Calculated properties

bare Si(100), with buckled dimers (p(2×2)), P atom (bonded to 3 H, and to Si of the surface) of intact adsorbed PH3, coverage 0.85 per nm² / HSE06 ΔSCF on r2SCAN+rVV10 geometries (remark: its lab check passed, but had no case like this) / phosphorus 2p3/2 ionisation energy referred to the adsorbate-free surface's vacuum level after calibration against a single measured line 137.02 eV
hydroxylated monoclinic HfO2(-111) surface (2.3 terminal OH/nm², 2.3 bridging OH/nm²), F atom (bonded to 3 Hf of the surface) of reacted NF3 (split into FN (on O) and 2 × F (on Hf)), coverage 0.76 per nm² / r2SCAN ΔSCF on r2SCAN+rVV10 geometries (remark: its lab check passed, but had no case like this; other products may be lower) / fluorine 1s ionisation energy referred to the adsorbate-free surface's vacuum level after calibration against a single measured line 690.66 eV
second transition state in the aqueous cleavage of the Si-Si bond of Si(OH)-Si across the dimer of a nine-atom cage cut from Si(100) and capped with H (a cluster model of silicon) by F⁻, 3 further explicit waters, etchant at 1 mol/L, associative path; at this point: Si-Si breaks / B3LYP-D4/C-PCM / r(Si–Si_leaving) 3.303 Å / imaginary frequency magnitude 45 1/cm
Ru substituting for Si at the (131) twin boundary in C54 TiSi2, one solute atom per 0.73 nm², with a the shortest axis and c the longest / r2SCAN (remark: not checked against measurements) / minimum segregation energy over all sites, relative to a substitutional site in bulk TiSi2 (negative if bound) -1.44 eV
La-doped wurtzite GaN with La on 8.33% of cation sites, (0001) film at 0% biaxial strain, one quasi-random Ga44La4N48 cell / PBEsol (remark: the same calculation in HSE06 missed its lab check) / computed band gap E_g (counting any defect levels) 1.43 eV
surface reaction CH2CCHC_ads → CHCCHC_ads + H_ads on single-crystal Ni(111) / RPBE//rev-vdW-DF2 / intrinsic activation energy of the surface step, from the adsorbed reactant 0.71 eV
low-density amorphous InGaZnO4 (4.75 g/cm³), O atom (bonded to 1 In and 2 Ga; 2.25 Å from the defect) at interstitial H (charge -1; as H on metal; nearest metals Ga at 1.6 Å, Ga at 2.0 Å, Ga at 2.8 Å, Zn at 3.3 Å and In at 3.4 Å) / LAK on r2SCAN geometries (remark: such values missed their lab check; a learned potential made the glass; usually not the lowest form at this charge) / oxygen-17 quadrupolar coupling C_Q -5.11 MHz
isolated neutral Ar–Tl diatomic system, lowest electronic state found / scalar-relativistic r2SCAN / highest occupied orbital eigenvalue ε_H at 0.7 Å -2.69 eV / highest occupied orbital eigenvalue ε_H at 0.8 Å -2.59 eV / highest occupied orbital eigenvalue ε_H at 0.9 Å -2.63 eV / highest occupied orbital eigenvalue ε_H at 1 Å -2.72 eV / highest occupied orbital eigenvalue ε_H at 1.1 Å -2.80 eV / highest occupied orbital eigenvalue ε_H at 1.2 Å -2.82 eV
gas-phase reaction W(CO)5(PMe3) → W(CO)5 + PMe3 / ωB97M-V//PBE0-D3(BJ) (remark: this method missed its lab check) / bond dissociation enthalpy (BDE) at 298 K 218.8 kJ/mol / reaction Gibbs free energy at 298 K and 1 bar 171 kJ/mol / reaction Gibbs free energy at 500 K and 1 bar 136 kJ/mol / reaction Gibbs free energy at 700 K and 1 bar 102 kJ/mol
hexagonal ruthenium in P63/mmc, Al replacing Ru at the I_2 fault, (0001) plane, / RPBE on r2SCAN geometries (remark: not checked against measurements; the reference site may not be converged) / segregation energy at the site closest to the fault plane (negative = bound) -0.383 eV
the aqueous oxidation of the Si-H bond of Si(SiH3)2(OH)-H (a cluster model of silicon) by peracetic acid, 3 further explicit waters, etchant at 1 mol/L, multistep oxidation / ωB97M-V/C-PCM//B3LYP-D4 (remark: this method missed its lab check) / activation free energy at 25 °C (largest rise from the reactants or any earlier minimum) 106.1 kJ/mol / common logarithm of the transition-state theory (TST) rate per bond per second in 1 molar etchant at 25 °C -5.8
rock-salt magnesium oxide, Au_Mg defect / DD-RSH-CAM (remark: a further charge may be stable; this method missed its lab check) / highest thermodynamically stable charge state 3 e
gas-phase dissociative ionization e⁻ + W(NtBu)2(NMe2) → W(NtBu)2⁺ + NMe2 + 2 e⁻ / ωB97M-V//ωB97X-D3(BJ) (remark: not checked against measurements) / 0 K thermochemical limit for the reaction 10.63 eV
reaction [Mn(H2O)6]²⁺ + C6H4O2²⁻ ⇌ [Mn(C6H4O2)(H2O)4] + 2 H2O in aqueous solution, ligand, in any protonation state: catecholate / PBE0-D3(BJ)/SMD//B3LYP-D4 with no outer waters (remark: the same calculation in ωB97M-V/SMD missed its lab check; the method's mean absolute error on like measurements is 8.8 log units) / log10 of the stability constant at 25 °C 22.3
alpha-germanium selenide, Si_Ge defect, with the pure elements as reservoirs / HSE06 (remark: not checked against measurements) / formation energy with the Fermi level at midgap 0.45 eV / most stable charge state with the Fermi level at midgap 0.00 e / formation energy at the VBM for charge state 0 0.45 eV
dissociative electron attachment to gas-phase SiH2FBr yielding H⁻ and SiHFBr / CCSD(T)//ωB97X-D3(BJ) (remark: not checked against measurements) / 0 K thermochemical limit for the reaction 3.25 eV
amorphous InZnO_x (In/Zn = 1/3), O atom (neighbours Zn at 1.94 Å (which has 4 O), In at 2.03 Å (5 O), Zn at 2.06 Å (4 O), Zn at 2.09 Å (6 O); 2.53 Å from the defect) at interstitial H (charge -1; as H on metal; nearest metals Zn at 1.7 Å, Zn at 1.7 Å, Zn at 2.9 Å, In at 2.9 Å and Zn at 3.1 Å) / LAK ΔSCF on r2SCAN geometries (remark: not checked against measurements; a learned potential made the glass; usually not the lowest form at this charge; without the cell's charged background, about 0.2 eV higher per unit of positive charge) / O 1s core-level shift (CLS) from the mean O binding energy in the pristine film -0.56 eV
surface reaction CH(ads) + O(ads) → OH(ads) + C(ads) on Mo(111) / r2SCAN+rVV10//rev-vdW-DF2 (remark: the same calculation in rev-vdW-DF2 missed its lab check) / E_a relative to separately adsorbed reactants 0.89 eV
the reaction Ir(MeCp)(cod)* + O* → Ir(cyclo[C(CH2)CHCHCHCH])(cod)* + OH* on Ir(211), cod: 1,5-cyclooctadiene / RPBE//rev-vdW-DF2 / E_a relative to separately adsorbed reactants 1.91 eV
bare Cu(111) slab, reaction AlMe3 → AlMe2* + Me* (AlMe3 = trimethylaluminium) at a full inhibitor layer of butanethiol (bound by BuSH → C4H9S* + ½ H2; 6.1 per nm²), 1.48 nm² cell / optB88-vdW//r2SCAN+rVV10 (remark: not checked against measurements; the inhibitors move aside, over an unknown barrier) / ΔE, separated reactants → adsorbed products 2.67 eV
O vacancy close to the GaN(0001)/Al2SiO5 interface, 0.8 Å into the amorphous Al2SiO5 from interface 1, the Ga face, (0001), of GaN against Al2SiO5, total charge +1, reaction: H in the O vacancy → the vacancy + H on a nearby anion / HISS + transition-state theory with a kT/h prefactor (remark: one path at one site in one model; the products have a lower arrangement; not checked against measurements) / log10 k_r (s⁻¹, ZPE-corrected, T = 125 °C) -2.4 / log10 k_r (s⁻¹, ZPE-corrected, T = 400 °C) 4.1
gaseous HfCl3(dmp), dmp: 3-dimethylaminopropyl / PBE0-D3(BJ) / dipole moment 6.09 D / highest occupied molecular orbital eigenvalue, ε_HOMO -7.41 eV / computed HOMO/LUMO gap, ΔE_H-L 6.17 eV / E_ZPVE 451.1 kJ/mol / standard molar entropy at 298 K 499 J/(mol K) / harmonic frequency of the mode with the highest IR intensity 356 1/cm
amorphous In-Ga-Zn-O (In:Ga:Zn = 4:1:1), O atom (bonded to 3 In and 1 Ga; 3.12 Å from the defect) at interstitial H (charge -1; as a hydroxyl; nearest metals In at 2.3 Å, Zn at 2.4 Å, In at 2.5 Å, Zn at 2.5 Å and In at 2.7 Å) / HSE06 on r2SCAN geometries (remark: such values missed their lab check; a learned potential made the glass; it may ionize in a larger cell; metals trap two of the electrons, and in HSE06 such forms are almost never as stable as charge +1) / oxygen-17 quadrupolar coupling C_Q -3.42 MHz
CH3Cl* → CH3* + Cl* on N/Ti-terminated TiN(100) / harmonic transition-state theory on r2SCAN+rVV10//rev-vdW-DF2 (remark: the same calculation in rev-vdW-DF2 missed its lab check on barriers; a structure isn't fully relaxed) / base-10 logarithm of the forward reaction rate constant in s⁻¹ at 200 °C 13.0 / base-10 logarithm of the forward reaction rate constant in s⁻¹ at 300 °C 13.1 / base-10 logarithm of the forward reaction rate constant in s⁻¹ at 400 °C 13.1 / base-10 logarithm of the per-site reverse rate constant in s⁻¹ at 300 °C and unit coverages -3.8 / log10 of the reactive uptake coefficient per gas-surface collision at T = 300 °C 0.0